Calculated properties

crystal; symmetry; expt.; functional; result
KInSb3P; P21/m, monoclinic; -; r2SCAN meta-GGA; magnetic moment per atom 0.00 μ_B/atom
CrTe; R-3m, rhombohedral; "CrTe (NiAs type, P63/mmc): ordered moment 2.45 μB (for Cr); CrTe (P63/mmc): saturation magnetisation 0.302 T (298 K)"; r2SCAN meta-GGA; "maximum local moment m_max 3.89 Bohr magnetons; magnetization 0.98 T; magnitude of the spin polarisation of the Fermi-level density of states 100 %; E(lowest non-FM order) − E(FM) 64 meV per magnetic atom"